Simulation summary

| formula | symmetry | system | functional | remark | result |
|---|---|---|---|---|---|
| Na₂Tl | C222₁, orthorhombic | r2SCAN structure, axes a < c < b | r²SCAN with spin–orbit coupling + Boltzmann transport with a constant mean free path | the same calculation in r2SCAN missed its lab check; its Fermi surface is small, so slight doping could change this greatly | apparent carrier density from the size of the mean Hall coefficient at 295 K 0.0971 ×10²² cm⁻³; Hall mobility at 295 K per nm of mean free path 4.26 cm²/(V s) |
| cleavage of the Si–O bond by HF in water for the Si(OH)₃-OSi(OH)₃ cluster model of SiO₂ | - | 3 further explicit waters, etchant at 1 mol/L, associative path | r²SCAN-D4/SMD//B3LYP-D4 | this method missed its lab check | Gibbs energy barrier at 25 °C (largest rise from the reactants or any minimum reached first) 47.8 kJ/mol; log10 of the Eyring rate per bond in s⁻¹ (25 °C, 1 mol/L of etchant) 4.4 |
| dissociation of adsorbed CH₃CH₂CH₂CH into adsorbed CH₃CH₂CH₂C and H on Ni/Si-terminated NiSi(010) (b < a < c setting) | - | - | rev-vdW-DF2 | this method missed its lab check | activation barrier from the adsorbed reactant 0.85 eV |
| a-HfO₂ (6.7 OH/nm²) | - | dimethylbis(methylcyclopentadienyl)hafnium adsorbed on a full inhibitor layer of butanethiol (bound by BuSH + OH* → C4H9S* + H2O; 3.3 per nm²), 1.19 nm² cell | ωB97M-V//r²SCAN+rVV10 | not checked against measurements; one patch of a glass that a learned potential made | molecular adsorption energy (negative if bound) -0.96 eV |
| Ru(tmm) adsorbed on Ru/Si-terminated CsCl-type RuSi(110) | - | tmm: trimethylenemethane | optB88-vdW//rev-vdW-DF2 | the same calculation in rev-vdW-DF2 missed its lab check | formation energy (against Ru(s), CH4(g) and H2(g)) 4.41 eV |
| graphite(0001) slab | - | one impact of a neutral 5 eV Ar atom, incident at 60° from the normal, on a line that passes 1.38 Å from C at the top and 1.31 Å from C at the top, slab at 0 K, at the moment of the greatest force on the projectile | RPBE on r²SCAN geometries | not checked against measurements; one trajectory, not a mean | potential energy (relative to the slab at rest and the projectile far away) 1.10 eV |
| amorphous indium gallium zinc oxide with an atomic ratio of In:Ga:Zn = 5:1:3 | - | O atom (neighbours Zn at 1.98 Å (which has 4 O), Zn at 2.02 Å (5 O), In at 2.14 Å (6 O), In at 2.28 Å (5 O); 2.56 Å from the defect) at interstitial H (charge -1; as H on metal; nearest metals In at 1.8 Å, Zn at 1.9 Å, In at 2.7 Å, Zn at 2.8 Å and Zn at 3.6 Å) | HSE06 ΔSCF on r²SCAN geometries | not checked against measurements; a learned potential made the glass; usually not the lowest form at this charge; without the cell's charged background, about 0.2 eV higher per unit of positive charge | core-level O 1s binding-energy shift (relative to its element's mean in the defect-free film) -0.70 eV |
| Nb | Im-3m | Al on Nb's site | PBEsol | this method makes the host too soft in shear; this method missed its lab check | change in formation energy at a hydrostatic volume change of -1.5% -39 meV; change in formation energy at a hydrostatic volume change of +1.5% 35 meV; change in formation energy at -2% biaxial strain in the (110) plane -30 meV; change in formation energy at +2% biaxial strain in the (110) plane 34 meV; change in formation energy at -1% strain under uniaxial stress along [100] -11 meV; change in formation energy at +1% strain under uniaxial stress along [100] 5 meV |
| fluorinated (010)-oriented beta-phase Ga₂O₃, fluorine areal density 11.6×10¹⁴ cm⁻² | - | reaction Ga* + THF(g) → Ga(THF)* at a top Ga atom (originally bonded to 3 F and 2 O), 1.37 nm² cell | r²SCAN+rVV10 | not checked against measurements; the surface is metastable, as it has a lower form | reaction energy of the ligand's uptake -1.88 eV |
| cleavage of the Ga–P bond by HBr in water for the Ga(OH)₂(H₂O)-PH₂ cluster model of GaP | - | 3 further explicit waters, etchant at 1 mol/L, its parts already together, a path on which the metal first binds the new group | LC-ωPBE-D3(BJ)/SMD//B3LYP-D4 | this method missed its lab check; the change with temperature is unreliable; the metal has fewer neighbors than in many solids, so may react far more easily than its film; the metal may hold too few waters; ωB97M-V's barriers on metals are below measured ones | log10 of the Eyring rate per bond in s⁻¹ (80 °C, 1 mol/L of preassociated etchant) 3.7 |
| amorphous In-Ga oxide (In:Ga = 1:5) | - | O atom (neighbours Ga at 1.86 Å (which has 5 O), Ga at 1.93 Å (4 O), In at 2.07 Å (6 O); 3.8 Å from the defect) at an O vacancy holding two H (charge 0; as two H on metals; the missing O was bonded to 3 Ga; nearest metals Ga at 2.0 Å, Ga at 2.0 Å, Ga at 2.5 Å, Ga at 3.2 Å and Ga at 3.6 Å) | r2SCAN | such values missed their lab check; a learned potential made the glass | quadrupole coupling C_Q of ¹⁷O 4.75 MHz; field-gradient asymmetry η 0.33 |
| fluorinated anatase TiO₂(101) carrying 10.3 F/nm² | - | reaction Ti* + F* + HCl(g) → TiCl* + HF(g) at a top Ti atom (originally bonded to 4 O and 2 F), 1.16 nm² cell | r²SCAN+rVV10 | not checked against measurements | reaction energy of the ligand's uptake 0.21 eV |
| product complex of the gas-phase reaction Hf(CH3O)(MeCp)2(CH3) + SiH3OH → Hf(OSiH3)(MeCp)2(CH3) + CH3OH | - | singlet; second reactant: a molecular model of a lone silanol, in its smallest model; surface modeled: silica | ωB97X-D3(BJ) | - | Hf-O distance (bond that the reaction breaks) 3.95 Å; Hf-O Mayer bond order (bond that the reaction breaks) 0.04; H-O distance (bond that the reaction breaks) 1.85 Å; H-O Mayer bond order (bond that the reaction breaks) 0.05; Hf-O distance (bond that the reaction forms) 2.01 Å; Hf-O Mayer bond order (bond that the reaction forms) 0.77 |
| wurtzite AlN alloyed with Ca and Zr at 16.7% and 16.7% of the cation sites, respectively | - | stress-free, one quasi-random Al32Ca8Zr8N48 cell | LDA | - | static permittivity perpendicular to c (at fixed strain) 10.67; static permittivity along c (at fixed strain) 13.76 |
| formation of the Cl⁺ fragment ion from gaseous CFClBrI⁺ by neutral loss of CFBrI | - | - | ωB97M-V//ωB97X-D3(BJ) | not checked against measurements | dissociation energy at 0 K 6.45 eV |
| wurtzite gallium(III) nitride | - | interstitial N (Nᵢ), charge 0, spin 1/2, about Cs symmetry | DD-PBE0 on HSE06 geometries | - | net spin on all the Ga atoms 0.08 electrons; net spin on all the N atoms 0.92 electrons |
| clean Cu(111) | - | reaction RuO4 → RuO3* + O*, 0.88 nm² cell | r²SCAN+rVV10 | - | Bader charge of the reacting Cu atom at the transition state 0.26 e; Bader charge of the reacting Ru atom at the transition state 1.47 e; Bader charge of the reacting O atom at the transition state -1.01 e |
| tantalum mononitride | P-6m2, hexagonal | interstitial H (Hᵢ), most stable site, H next to 3 Ta and 6 N, H taken from H2 gas | RPBE on rescaled r²SCAN geometries | not checked against measurements | solution energy (without zero-point energy) 1.07 eV; solution energy (with zero-point energy from r2SCAN) 1.25 eV |
| the gas-phase ion-pair formation e⁻ + InH3(py) → InH3⁻ + pyridine⁺ + e⁻ | - | py: pyridine | B2GP-PLYP-D3(BJ)//ωB97X-D3(BJ) | not checked against measurements | thermochemical threshold energy at 0 K 9.53 eV |
| diamond cubic Si | Fd-3m | C on Si's site next to Sb on Si's site, charge 0, spin 1/2, about C3v symmetry, nucleus: Si with 4 Si at 2.34 to 2.36 Å, 6.38 Å from the atom with the most spin, mean of 3 alike | HSE06 | the isotropic part lacks core polarization | principal ²⁹Si hyperfine value (smallest in size) -9.93 MHz; principal ²⁹Si hyperfine value (middle in size) -11.3 MHz; principal ²⁹Si hyperfine value (largest in size) -14.0 MHz |
| bcc Mo asymmetric Σ75 (3 -4 0)/(2 -11 10) GB, 52.2° misorientation, with interstitial S | - | site ranked 2 of 93 from the most stable by a learned potential, 0.67 solute atoms per nm² | LAK + Landauer transport | the same calculation in r2SCAN missed its lab check on pure metals' clean boundaries | specific resistance added to the clean boundary's 0.028 fΩ m²; specific resistance 1.03 fΩ m²; mean electron reflection probability (incident from the (3 -4 0) grain) 54.2 %; mean electron reflection probability (incident from the (2 -11 10) grain) 53.5 %; Landauer conductance per area 0.5243 ×10¹⁵ S/m² |
| AgAuZn2 | Fm-3m | r2SCAN structure | HSE06 | - | ballistic conductance per area (across the (001) plane) 0.886 ×10¹⁵ S/m²; ballistic conductance per area (across the (110) plane) 0.866 ×10¹⁵ S/m²; ballistic conductance per area (across the (111) plane) 0.899 ×10¹⁵ S/m² |
| dried a-SiO₂ with strained, exposed Si atoms and 1.4 free OH groups per nm² | - | intact adsorbed pyridine, coverage 0.69 per nm² | r²SCAN on r²SCAN+rVV10 geometries | one small patch, and a learned potential made the glass; the surface is metastable, as it has a lower form | shift of the vacuum level by the adsorbate (relative to the adsorbate-free surface) -1.41 eV |
| gas-phase reaction e + Ir(CO)₂ → CO⁺ + Ir(CO) + 2e | - | - | ωB97M-V//ωB97X-D3(BJ) | not checked against measurements | thermochemical threshold energy at 0 K 16.18 eV |
| clean Pt(111) | - | one impact of a neutral 6.8 eV Xe atom, incident at 45° from the normal, on a line that passes 1.61 Å from Pt at the top and 1.20 Å from Pt at the top, slab at 0 K, depths below the host's highest atom, negative above it | r²SCAN molecular dynamics | one trajectory, not a mean | kinetic energy of the slab (at 108.4 fs) 0.31 eV; kinetic energy of the slab (at 133.7 fs) 0.86 eV; kinetic energy of the slab (at 187.5 fs) 0.98 eV; kinetic energy of the slab (at 239.9 fs) 0.82 eV; kinetic energy of the slab (at 316.7 fs) 1.01 eV; kinetic energy of the slab (at 368.3 fs) 1.39 eV |
| antiperovskite La3AlN | Pm-3m | r2SCAN structure | LAK + Boltzmann transport with a constant relaxation time | the same calculation in r2SCAN missed its lab check on Hall coefficients for a constant mean free path; without dispersion, so weakly bound layers or chains may lie too far apart | ordinary weak-field Hall coefficient at 295 K (negative if electron-like) -5.37 ×10⁻¹⁰ m³/C |
| the gas-phase addition Nb((CH3)3CN)(N(CH3)2)3 + H2 → NbH((CH3)3CNH)(N(CH3)2)3 | - | - | r²SCAN-D4//ωB97X-D3(BJ) | not checked against measurements | reaction enthalpy at 298 K 30.8 kJ/mol |
| cyclo[C(C(C)(CH3))CCHC(CH3)(O)CHCH] adsorbed on Ru(10-11) | - | - | rev-vdW-DF2 | - | net Bader charge on the adsorbate -1.53 e; work function change on adsorption (one adsorbate per 1.59 nm²) -0.70 eV; highest harmonic wavenumber of the adsorbate 3031 cm-1 |
| 4H-SiC(0001) slab with one H atom bonded to each top-layer Si atom | - | surface Si atom (bonded to 3 C, and to O of the adsorbate; level with the adsorbate-free surface's top heavy atom; one of 2 alike) beside reacted O2 (split into 2 × OH (with H from the slab, on Si)), coverage 1.02 per nm² | r²SCAN ΔSCF on r²SCAN+rVV10 geometries | other products may be lower | core-level Si 2p3/2 binding energy (from the vacuum level of the adsorbate-free surface, calibrated to one measured line) 105.94 eV; core-level Si 2p3/2 binding-energy shift (relative to the substrate's own line) 0.31 eV; initial-state part of the Si 2p3/2 shift (relative to the substrate's own line) -0.08 eV; final-state (screening) part of the Si 2p3/2 shift (relative to the substrate's own line) 0.39 eV |
| HfSiO4 | I41/amd | interstitial H next to interstitial H, in its lowest form at each charge | r2SCAN | not checked against measurements | relaxation volume (charge -2, Fermi level at the valence band top) 4.9 Å³; relaxation volume (charge -2, Fermi level at the conduction band bottom) -3.1 Å³; slope of the formation energy with tensile biaxial strain in the (001) plane (charge -2, Fermi level at the valence band top) 40 meV/%; slope of the formation energy with tensile strain under uniaxial stress along [100] (charge -2, Fermi level at the valence band top) 19 meV/% |
| amorphous gallium zinc oxide (Ga:Zn = 1:1 in atomic ratio) with interstitial hydrogen | - | mean over sites, Fermi level at the conduction band minimum, against ½H2 | DD-PBE0 | a learned potential made the glass; not checked against measurements | formation energy (charge +1) 0.41 eV; formation energy (charge -1, counting only the hydride at -1) 0.05 eV |
| gaseous Hf2(dmap)2(OiPr)6 | - | from the crystal with space group P-1, 2 formula units per primitive cell, hypothetical packing copied from the Zr analogue, an ordered model of a disordered crystal | rev-vdW-DF2 | - | dipole moment 4.54 D; mean Hf-O bond length 2.092 Å; mean Hf-N bond length 2.501 Å; mean bridged Hf-Hf distance 3.256 Å |